DFT results

According to r²SCAN ΔSCF on r²SCAN+rVV10 geometries, an O atom (in HO2; bonded to O, and to 2 Zn of the surface) of the adsorbed product of the step OH* + H2O2 → OOH* + H2O on hydroxylated (0001) surface of wurtzite ZnO with 5.6 bridging OH groups per nm² (θ = 0.92 nm⁻²) (remark: the slab has an unscreened polarization field; the product may have lower forms; less sure, as electrons probably drifted into a level that the hole pulls down) has a final-state (screening) part of the O 1s shift (relative to the substrate's own line) of 0.62 eV.